Simulation summary

v2-sregTM predicts that CrZn6Ga6 (C2/m) has a computed electronic band gap of 0.0 eV.
hybrid DFT (HSE06) predicts that stannite Ag2Se4SiZn (I-42m) (ε_biax = -0.5% in the (001) plane) has a computed electronic band gap of 1.4 eV.
TPSS predicts that tetragonal Ca2OSe (P4/nmm) has a computed electronic band gap of 2.6 eV.
DD-r²SCANH predicts that cubic Cl6MnRb2 (Fm-3m) (parallel spins) has a computed electronic band gap of 3.0 eV.
hybrid DFT (HSE06) gives monoclinic As3GaPSb3 (Cm) a computed electronic band gap of 0.0 eV.
hybrid DFT (HSE06) predicts that Pd2PtC2 (C2) has a computed electronic band gap of 0.0 eV.
WC gives rhombohedral Pb4Se5Sn (R-3m) (at a pressure of 1.5 GPa) (remark: doubtful: the gap is so narrow that the bands may be crossed or inverted) a computed electronic band gap of 0.1 eV.
In experiments on Se (grey selenium) at ambient pressure, the band gap is 1.8 eV (300 K). hybrid DFT (HSE06) gives cubic selenium (Pm-3m) (at a pressure of 1.5 GPa) a computed electronic band gap of 0.0 eV.
SCAN gives Ti3Co2Au3 (P-62m) a computed electronic band gap of 0.0 eV.
HSEsol gives trigonal Ni3Pb4Pt2 (P3m1) (at a pressure of 9 GPa) a computed electronic band gap of 0.0 eV.
DFT (r2SCAN) gives monoclinic NbO8Sc2Ta (P2) a computed electronic band gap of 4.2 eV.
HSE12+SOC gives monoclinic CMoSi2TaY2 (Cm) (same cell size and shape as Y2CrMoCSi2) a computed electronic band gap of 0.0 eV.
hybrid DFT (HSE06) gives monoclinic indium disilicate (C2/m) (ε_biax = -3% in the (010) plane) a computed electronic band gap of 4.8 eV.
DFT (r2SCAN) gives trigonal Hg2SSe3Zn2 (P3m1) (ε_biax = +2.4% in the (0001) plane) a computed electronic band gap of 0.3 eV.
DFT (PBEsol) predicts that triclinic Au8BiIn2 (P-1) (ε_biax = +1.6% in the (100) plane) has a computed electronic band gap of 0.0 eV.
PBEsol+DMFT gives monoclinic CoSbTi2 (P2_1/m) a computed electronic band gap of 0.0 eV.
DFT (PBEsol) gives monoclinic Cd2Co2La4Zn (Pm) (ε_biax = -1.5% in the (001) plane) a computed electronic band gap of 0.0 eV.
hybrid DFT (HSE06) predicts that tetragonal AgBr7Cs2 (I4/mmm) (same cell size and shape as Rb2AgBr7) has a computed electronic band gap of 1.3 eV.
QSGW gives monoclinic chlorine (P2_1/c) a computed electronic band gap of 6.4 eV.
DFT (PBEsol) gives cubic LaMg2Sr (Fm-3m) a computed electronic band gap of 0.0 eV.
HSEsol gives tetragonal AgAu3Pd20 (I4/mmm) (uniaxially strained by +2.4% along [110]) a computed electronic band gap of 0.0 eV.
DFT (r2SCAN) predicts that hexagonal AlCu2Nb (P6_3/mmc) has a computed electronic band gap of 0.0 eV.
HISS gives tetragonal CrN4Ti4 (I4/m) (ε_biax = +3.6% in the (001) plane) a computed electronic band gap of 0.0 eV.
hybrid DFT (HSE06) gives tetragonal BeCu2F4 (I-42m) a computed electronic band gap of 2.2 eV.
vdW-DF2 predicts that monoclinic AuLaTe4Zn2 (P2/m) (at a pressure of 4 GPa) has a computed electronic band gap of 0.0 eV.
hybrid DFT (HSE06) gives double perovskite La2NiO6Pt (ferromagnetic order) a computed electronic band gap of 3.4 eV.
HSE06+D3(BJ) predicts that WReS2Te2 (Cm) has a computed electronic band gap of 0.0 eV.
When AgGaSe2 (I-42d) is measured, the band gap is 1.83 eV (direct). HSEsol gives AgGaSe2 (Fdd2) a computed electronic band gap of 1.2 eV.
revM06 predicts that rhombohedral potassium hexachlorocadmate (R-3c) (ε_biax = -3% in the (0001) plane) has a computed electronic band gap of 7.0 eV.
DFT (PBEsol) predicts that monoclinic AlCuHg2Se4 (Cm) (uniaxially strained by -1% along [001]) has a computed electronic band gap of 0.0 eV.
DD-r²SCANH gives tetragonal LaLi2S4Y (I-4m2) a computed electronic band gap of 3.5 eV.
DFT (r2SCAN) predicts that MnFe4Co4Ni (P4mm) (+3% uniaxial strain along [110], other dimensions held) has a computed electronic band gap of 0.0 eV.